Simulation summary

With DFT (r2SCAN), we obtain for the (100) surface of Mg₂Pd₅Al [Pbam, no. 55] (5.4 Å thick layer) an average DOS within approximately ±0.2 eV of the Fermi level of 0.357 states/eV per atom.
With DFT (r2SCAN), we obtain for the (001) surface of NiNbO₄ [C2/m, no. 12] (12.2 Å thick layer) an average DOS within approximately ±0.2 eV of the Fermi level of 0.127 states/eV per atom, a near-EF spin polarization of 93.29 % and a largest atomic spin magnetic moment of 1.199 Bohr magnetons.
With r2SCAN0, we obtain for a Re-on-Ga substitution in cubic GaAs (site fraction 1/16) a calculated largest energy gap near the Fermi level of 2.056 eV and a calculated gap between the highest occupied and lowest unoccupied levels of 2.056 eV. As measured, undoped GaAs (F-43m) has a band gap of 1.43 eV (bulk).
With DFT (r2SCAN), we obtain for the (001) surface of beta-OsP₄ (18.7 Å thick layer) a calculated band gap of 0.6 eV. In the lab, bulk OsP4 (h, triclinic, P-1) shows a band gap of 0.6 eV (powder, 450 to 500 K, thermal gap, twice the resistivity activation energy, resistivity vs temperature).
With DFT-LDA, we obtain for a neutral vacancy on the Al sublattice in ordered Ba₀.₅Sr₀.₅Al₂ [F4̄3m, no. 216] (24-atom host supercell) an average DOS within approximately ±0.4 eV of the Fermi level of 0.536 states/eV per atom.
Calculations on the (112̄0) surface of LiBa₂AgP₂ [P6̄m2, no. 187] (8.9 Å thick layer) with hybrid DFT (HSE06) yield a calculated minimum direct band gap of 1.286 eV.
With DFT-LDA, we obtain for the (110) surface of TiV₂Cr [P4/mmm, no. 123] (4.1 Å thick layer) a calculated band gap of 0.0 eV.
Calculations on a neutral vacancy on the Rb sublattice in RbScIn₂Cl₆ [R3, no. 146] (40-atom host supercell) with MN15 (remark: doubtful) yield a calculated largest energy gap near the Fermi level of 2.790 eV and a calculated gap between the highest occupied and lowest unoccupied levels of 2.790 eV.